First-principles data

formula; case; theory; remark; ¹⁷⁷Hf principal hyperfine coupling constant (smallest in magnitude) [MHz]; principal component of A(¹⁷⁷Hf) with the second-largest magnitude [MHz]; principal component of A(¹⁷⁷Hf) with the largest absolute value [MHz]
ferroelectric orthorhombic hafnium oxide; F–La complex (F_O–La_Hf), charge -1, spin 1/2, on the O site with 3 Hf at a mean 2.10 Å, about C1 symmetry, nucleus: Hf with 6 O at 2.07 to 2.40 Å and 1 F at 2.15 Å, with the most spin; HSE06; "hardly checked against measurements for such a metal; this charge is never the stable one; the electron may be partly the host's own; the orbital term is left out, and may be large; the isotropic part lacks core polarization"; 3.07; -5.03; 21.7